Compound	Symmetry	System	Functional	Remark	Average electron effective mass [m₀]
monoclinic Ga2CaSiO6	Cc, No. 9	-	DFT-PBEsol	-	0.36
monoclinic C13H9BrN2O2Te	P21/c, No. 14	-	DFT (LDA)	-	3.22
PbZrTi2O7	P21/m	-	DFT (r2SCAN)	-	4.51
InSeS	P21/c	-	TASK	-	0.61
rhombohedral gallium(II) sulfide	R-3m, No. 166	-	TASK	doubtful	0.57
Mg3CdZn3O7	R3m	-1.2% biaxial strain in the (0001) plane	DFT-PBEsol	-	0.22
triclinic C10H4N2S2	P-1, No. 2	P = 4 GPa	r²SCAN+D3(BJ)	-	1.59
rhombohedral Zn2ScSbO6	R3, No. 146	-	HSE12s	-	0.35
orthorhombic yttrium orthoaluminate	Pnma, No. 62	(100) biaxial strain, ε = +3%	DFT-PBEsol	-	1.60
trigonal sulphur	P3221, No. 154	(11-20) biaxial strain, ε = +4.5%	DFT (LDA)	doubtful	0.59
r-BN	R3m	-	AK13	-	0.65
rhombohedral Ge6SnSe8	R-3, No. 148	-	r²SCAN+rVV10	doubtful: two programs disagree under rev-vdW-DF2	0.68